PBEsol gives Sr3NTe [Pm-3m] a formation energy of -1.0 eV/atom.
r2SCAN+U predicts that Fe2VO8As [Amm2] has a formation energy of -1.8 eV/atom.
r2SCAN+U gives Co5PtAu6O12 [P-31m] a formation energy of -0.8 eV/atom.
r2SCAN gives VCuS3 [Pmn21] a formation energy of -0.7 eV/atom.
r2SCAN predicts that Li3Ti3V5Co8Si8 [R3m] has a formation energy of -0.6 eV/atom.
r2SCAN+rVV10 predicts that SnP2O7 [P63/m] has a formation energy of -2.3 eV/atom.
r2SCAN gives La7O15 [Cm] a formation energy of -3.0 eV/atom.
r2SCAN+rVV10 gives SnHg2GeAs4 [I-4] a formation energy of 0.0 eV/atom.